N at an interstitial site of the Σ5(310)[001] STGB in Al3Sc (L12 structure) (number of solute atoms per unit GB area = 1.89 nm⁻²) was studied in r²SCAN, where its shortest N-Al distance equals 1.89 Å, its shortest N-Sc distance equals 2.22 Å and its expansion normal to the boundary, relative to the clean one equals 0.04 Å.
Within optB88-vdW//rev-vdW-DF2, Cl adatom layer on the (111) face of iridium (slab area 1.03 × 10⁻¹⁴ cm² per cell) is found to have a mean formation energy per adsorbate (9.7 per nm², against Cl2(g)) of -1.47 eV, a mean formation energy per adsorbate (10.7 per nm², against Cl2(g)) of -1.36 eV, a mean formation energy per adsorbate (11.6 per nm², against Cl2(g)) of -1.26 eV and a mean formation energy per adsorbate (15.5 per nm², against Cl2(g)) of -0.74 eV.
Within r2SCAN+rVV10, V lattice-matched in-plane to an Os(0001) substrate (remark: this method missed its lab check on wetting) is found to have an energy per atom to add monolayer 1 from the unstrained bulk metal (negative if it wets) of -0.16 eV, an energy per atom to add monolayer 2 from the unstrained bulk metal of -0.12 eV, an energy per atom to add monolayer 3 from the unstrained bulk metal of 0.09 eV, a change in surface energy from the first monolayer, against the bulk metal of -0.39 J/m², a binding energy per atom of the first monolayer against free atoms (positive if bound) of 5.07 eV and an energy per atom to bury the first monolayer under the substrate's top layer of -0.37 eV.
An O atom (neighbours Ga at 1.77 Å (which has 3 O), Ga at 1.89 Å (5 O); 2.58 Å from the defect) at an O vacancy holding one H (charge 0; as H on metal; the missing O was bonded to 3 Ga; nearest metals Ga at 1.7 Å, Ga at 1.8 Å, Ga at 2.4 Å, Ga at 3.4 Å and Ga at 3.7 Å) in a-Ga-Zn-O (cation ratio Ga:Zn = 5:1) was studied in LAK on r2SCAN geometries (remark: a learned potential made the glass; this form is never the stable one in HSE06), where its net s spin on the atom (in its PAW sphere) equals 0.004 electrons and its net p spin on the atom (in its PAW sphere) equals 0.118 electrons.
Within rev-vdW-DF2//r2SCAN+rVV10, the reaction [C5H7O2]* + Ru(tmm)(CO)3 → [C5H7O2]Ru(tmm)(CO)2* + CO (Ru(tmm)(CO)3 = tricarbonyl(trimethylenemethane)ruthenium) at a full inhibitor layer of acetylacetone (enol) (bound by Hacac → C5H7O2* + ½ H2; 2.7 per nm²) on bare W(110) surface (1.48 nm² of surface per supercell) (remark: not checked against measurements; a higher saddle may lie on the way; the top may be a constrained point on the way into the layer) is found to have a transition-state energy (relative to the separated reactants) of 2.43 eV.
Within HISS, interstitial F in amorphous In-Ga-Zn oxide (In:Ga:Zn = 1:1:2) (at a site where it rests at charge -1 as a fluoride ion, with F bonded to In at 2.14 Å, In at 2.17 Å, Fermi level at the conduction band minimum, against ½F2) (remark: a learned potential made the glass; not checked against measurements; one site in one model) is found to have a formation energy (charge -1) of -4.13 eV.
the gas-phase dissociative ionization e⁻ + Ir(EtCp) → Ir + EtCp⁺ + 2 e⁻ was studied in r2SCAN-D4//ωB97X-D3(BJ) (remark: not checked against measurements; includes a large, rough spin-orbit shift; a ground state's spin is unsure), where its thermochemical threshold energy at 0 K equals 10.83 eV.
Within r2SCAN + Boltzmann transport with a constant mean free path, orthorhombic YPtSn [Pnma, No. 62] (r²SCAN geometry, b < a < c setting) (remark: this method missed its lab check; a component's sign depends on the scattering that is assumed; so anisotropic that a polycrystal's value can lie far from the mean) is found to have an ordinary weak-field Hall coefficient at 295 K (negative if electron-like) (field along a) of 5.91 ×10⁻¹⁰ m³/C, an ordinary weak-field Hall coefficient at 295 K (negative if electron-like) (field along b) of -2.21 ×10⁻¹⁰ m³/C, an ordinary weak-field Hall coefficient at 295 K (negative if electron-like) (field along c) of 3.05 ×10⁻¹⁰ m³/C and an ordinary weak-field Hall coefficient at 295 K (negative if electron-like) (averaged over directions) of 2.25 ×10⁻¹⁰ m³/C.
Within RPBE on rescaled rev-vdW-DF2 geometries, P* on Al(111) (P at its most stable site, 2.0 atoms/nm²) (remark: the same calculation in rev-vdW-DF2 missed its lab check on pure metals) is found to have an adsorption energy (P taken from gaseous PH3 minus 3/2 H2, negative if exothermic) of -0.69 eV.
gaseous InMe2(OiPr) was studied in PBE0-D3(BJ), where its In-C distance (centre to ligand) equals 2.145 Å, its In-O distance (centre to ligand) equals 2.009 Å, its intrinsic atomic orbital charge on the central In equals 1.10 e and its Bader charge on the central In equals 1.39 e.
S at the O position in m-ZrO2 (3-fold Zr-coordinated O site, mean distance 2.09 Å, total magnetic moment 1 μB for q = +1 and 0 μB for q = 0) was studied in r²SCAN (remark: it has rearranged away from the named sites; one charge is never the lowest (negative U); this method missed its lab check), where its transition level above valence band (+1/0) equals 0.93 eV and its transition level below conduction band (+1/0) equals 3.22 eV.
Within r2SCAN+rVV10, monoclinic (P21/c) ZrO2 with Si on 6.25% of cation sites, the dopants filling adjacent cation planes in turn, normal to the polar phase's b axis (variable-cell relaxation to zero stress, Zr30Si2O64 supercell) (remark: the monoclinic phase is strongly distorted) is found to have a density of 5.694 g/cm³ and an effective polar phonon frequency of 356 cm-1.
Within r2SCAN ΔSCF on r2SCAN+rVV10 geometries, a surface Mo atom (bonded to 10 Mo, and to Cl and Hf of the adsorbate; 0.1 Å above the adsorbate-free surface's top heavy atom; one of 3 alike) beside the adsorbed product of the step HfCl4 → HfCl3* + Cl* on pristine Mo(110) (coverage 0.89 × 10¹⁴ cm⁻²) (remark: its lab check passed, but had no case like this; the product may have lower forms) is found to have a core-level Mo 3d5/2 binding energy (from the Fermi level, calibrated to one measured line) of 227.77 eV, a core-level Mo 3d5/2 binding-energy shift (relative to the substrate's own line) of -0.12 eV, an initial-state part of the Mo 3d5/2 shift (relative to the substrate's own line) of -0.01 eV and a final-state (screening) part of the Mo 3d5/2 shift (relative to the substrate's own line) of -0.11 eV.
Slip by 1/2[1-10] on (111) in AlAs [F-43m] (in the shuffle set, under 3% tensile strain along the plane's normal, counting the work against that constant stress) was studied in PBEsol on r2SCAN geometries (remark: not checked against measurements), where its unstable stacking fault energy (also relaxed sideways) equals 962 mJ/m².
Within r2SCAN + Boltzmann transport with electron-phonon scattering, cubic LuTl3 [Pm-3m, No. 221] (remark: this method missed its lab check) is found to have a phonon-limited resistivity at 295 K of 17.3 μΩ cm and an electron mean free path at 295 K, as ρλ over the phonon-limited resistivity of 6.17 nm.
In-doped Si (Fd-3m, 7.7×10²⁰ cm⁻³, 1.56 at.% substitutional In) (periodically doped with neutral impurities, r2SCAN cell parameters from before doping, excluding SOC) was studied in r²SCAN (remark: not checked against measurements), where its Fermi level below the valence band edge (undoped host with as many holes in jellium) equals 0.257 eV.
(dimethylamino)trimethylsilane adsorbed on amorphous Al2O3 film surface with an areal OH density of 7.2/nm² (1.11 nm² of surface per supercell) was studied in r2SCAN+rVV10 (remark: not checked against measurements; one patch of a glass that a learned potential made; the slab has a lower form), where its molecular adsorption energy (negative if bound) equals -1.18 eV.
Within r2SCAN+rVV10, Cl-adsorbed β-Si3N4(10-10) (6.0 atoms/nm² added to the pristine surface) (periodic surface cell, 1.32 nm² in area) (remark: a rebuilt layer, which a real surface needn't reach; from a provisional projection) is found to have a mean ICOHP of the intact back bonds to Si before the modification (surface N bonded to 1 Cl of the added atoms) of -10.63 eV and a mean ICOHP of the intact back bonds to Si after the modification (surface N bonded to 1 Cl of the added atoms) of -8.05 eV.
the reaction CH3NCCH2* → CH3N* + CH2C* on Al/Ni-terminated NiAl(110) was studied in harmonic transition-state theory on optB88-vdW//rev-vdW-DF2 (remark: the same calculation in rev-vdW-DF2 missed its lab check on barriers), where its log10 of the forward rate constant in s⁻¹ (200 °C) equals 1.2, its log10 of the forward rate constant in s⁻¹ (300 °C) equals 3.3, its log10 of the forward rate constant in s⁻¹ (400 °C) equals 4.8, its log10 of the backward rate constant in s⁻¹ (300 °C, per site at unit coverages) equals 1.9 and its log10 of the reaction probability per collision from the gas (300 °C) equals -0.1.
a free pair of neutral gallium and silver atoms (spin-polarized (unrestricted), lowest state found) was studied in scalar-relativistic r2SCAN, where its expectation value of S² (2.2 Å apart) equals 0.00.
A surface O atom (bonded to H and 2 Ga; 0.1 Å below the adsorbate-free surface's top heavy atom) beside reacted EtSH (split into C2H5S (on Ga) and H (on O)) on pristine (010) facet of β-phase Ga2O3 (coverage 0.73 × 10¹⁴ cm⁻²) was studied in PBEsol ΔSCF on r2SCAN+rVV10 geometries (remark: its lab check passed, but had no case like this; the surface is metastable, as it has a lower form; other products may be lower), where its core-level O 1s binding energy (from the vacuum level of the adsorbate-free surface, calibrated to one measured line) equals 538.40 eV and its core-level O 1s binding-energy shift (relative to the substrate's own line) equals 1.98 eV.
the gas-phase dissociative electron attachment e⁻ + SiMe3(tBu) → SiMe3⁻ + tBu was studied in B2GP-PLYP-D3(BJ)//ωB97X-D3(BJ) (remark: not checked against measurements), where its thermochemical threshold energy at 0 K equals 2.70 eV.
Within GGA-PBEsol, perovskite SrTiO3 with 3 Ba for Sr in 8 formula units (one quasi-random cell, stress-free, space group Cm) (remark: not checked against measurements) is found to have a lowest zone-center optical phonon (40-atom cell, no LO-TO splitting) of 75 cm-1 and a highest zone-center optical phonon (40-atom cell, no LO-TO splitting) of 808 cm-1.
B on Si's site next to Mg on Si's site in α-quartz SiO2 [P3221] (charge 0, spin 1/2, about C1 symmetry, nucleus: Mg with 4 O at 1.82 to 2.25 Å, part of the defect, 2.12 Å from the atom with the most spin) was studied in HSE06, where its quadrupole coupling eQVzz/h of ²⁵Mg equals -25.1 MHz, its field-gradient asymmetry η equals 0.25, its net spin on the atom (in its Voronoi cell) equals -0.002 electrons, its net s spin on the atom (in its PAW sphere) equals -0.001 electrons and its net p spin on the atom (in its PAW sphere) equals -0.001 electrons.